Simulation summary

## isolated system of one neutral bromine atom and one neutral rhodium atom, lowest state found, referenced to the free atoms
scalar-relativistic MP2 results
remark: not checked against measurements
energy relative to the separated atoms at R = 1.6 Å: 6.958 eV
energy relative to the separated atoms at R = 1.8 Å: 0.294 eV
energy relative to the separated atoms at R = 2 Å: -2.181 eV
energy relative to the separated atoms at R = 2.2 Å: -3.079 eV

## Mo2N (I41/amd), Al on Mo's site, rich limits set by the pure elements or spontaneous vacancies, ignoring other compounds
optB86b-vdW on r2SCAN geometries results
remark: not checked against measurements; the host's order may not be its lowest; the perfect host can distort, which makes this less sure; may not be converged with the cell's size
heat of solution of bulk aluminum at the Mo-rich limit: -0.84 eV
heat of solution of bulk aluminum at the N-rich limit: -1.09 eV

## gas-phase DEA reaction ZnCl(NH2) + e⁻ → Zn(NH2)⁻ + Cl
ωB97M-V//ωB97X-D3(BJ) results
remark: not checked against measurements
thermochemical threshold at 0 K: 3.41 eV

## gaseous VCp, name: (cyclopentadienyl)vanadium
ωB97M-V//ωB97X-D3(BJ) results
remark: not checked against measurements; a ground state's spin is unsure
electron affinity (adiabatic): 0.37 eV
first VDE of the corresponding monoanion: 0.33 eV

## isolated system of one neutral hydrogen atom and one neutral phosphorus atom, lowest state found, referenced to the free atoms
scalar-relativistic LDA results
remark: not checked against measurements
energy relative to the separated atoms at R = 0.05 Å: 3137.5 eV
energy relative to the separated atoms at R = 0.07 Å: 2019.6 eV
energy relative to the separated atoms at R = 0.1 Å: 1217.2 eV
energy relative to the separated atoms at R = 0.125 Å: 861.3 eV
energy relative to the separated atoms at R = 0.15 Å: 636.8 eV
energy relative to the separated atoms at R = 0.2 Å: 382.2 eV

## NiSi(010) (clean surface, Pnma indexing, b = shortest axis), C atom (bonded to H, 2 C and Mg; one of 5 alike) of intact adsorbed MgCp2, adsorbed at an areal density of 0.89/nm²
r2SCAN ΔSCF on r2SCAN+rVV10 geometries results
remark: not checked against measurements; the thin slab distorts; the surface is metastable, as it has a lower form; partly dissociated, with a bond stretched by over 18%; at best metastable, as a reacted form is lower
initial-state part of the C 1s shift (relative to C bonded to H, 2 C and Mg in gaseous MgCp2, after adding the adsorbate-free surface's work function): 0.70 eV

## Ru2Al3 (I4/mmm), Cl trapped at a vacancy of Ru, Cl next to 4 Ru and 5 Al, one Al atom moved from its own site to a site of Ru
r2SCAN+rVV10 on rescaled r2SCAN geometries results
remark: not checked against measurements
binding energy Eb between the vacancy and the Cl interstitial (zero-point vibrations omitted, positive if binding is favourable): 3.14 eV
vacancy trap binding energy for the chlorine interstitial (attraction positive, r2SCAN ZPVE included): 3.15 eV

## hydroxylated (-111) face of monoclinic-phase ZrO2 bearing 4.5 bridging OH groups per square nanometer, Cl atom (bonded to Hf, and to Zr of the surface; one of 2 alike) of intact adsorbed HfCl4, adsorbed at an areal density of 0.75/nm²
r2SCAN ΔSCF on r2SCAN+rVV10 geometries results
remark: its lab check passed, but had no case like this; a bond of the surface opens
EB(Cl 2p3/2) (adsorbate-free surface E_vac = 0, calibrated to one experimental line): 203.54 eV